First-principles data

## TiRu2 in I4/mmm
r2SCAN meta-GGA results
ρ: 9.70 g/cm³
decomposition energy ΔE$_d$ (compound minus competing phases): 276 meV per atom
cohesive energy of the solid: 6.04 eV atom⁻¹
N(E$_F$): 0.93 per eV per atom

## trigonal Au$_2$InSn$_2$Si$_3$ in P$\bar{3}$m1
r2SCAN meta-GGA results
ρ: 7.53 g/cm³
decomposition energy ΔE$_d$ (compound minus competing phases): 93 meV per atom
cohesive energy of the solid: 3.74 eV atom⁻¹
N(E$_F$): 0.29 per eV per atom